[MACE-MPA-0 (machine-learned potential)] cubic BaCaH6Li2 (Fm-3m, No. 225): bulk modulus = 53 GPa
[SevenNet-l3i5 (machine-learned potential)] rhombohedral Cd5SeTe4 (R3m, No. 160): bulk modulus = 36 GPa
[PET-OMat-S (machine-learned potential)] orthorhombic Co3CuNi2Rh2 (Fmm2, No. 42): bulk modulus = 180 GPa
[PET-OMat-S (machine-learned potential)] galena (PbS) (Fm-3m): bulk modulus = 49 GPa; vs experimental value: bulk modulus 58.6 GPa (galena, 298 K, adiabatic, from single-crystal constants)